amorphous InGaZnO4 (cooled at 270 K/ps), O atom (bonded to 1 In, 1 Ga and 2 Zn; 2.71 Å from the defect) at an O vacancy (charge 0; the missing O was bonded to 1 In, 1 Ga and 2 Zn; nearest metals Ga at 1.7 Å, In at 1.8 Å, Zn at 2.5 Å, Zn at 2.6 Å and Ga at 3.4 Å)
functional: LAK on r2SCAN geometries
remark: such values missed their lab check; a learned potential made the glass; the sign means little, as η is near 1
quadrupole coupling C_Q of ¹⁷O: 2.18 MHz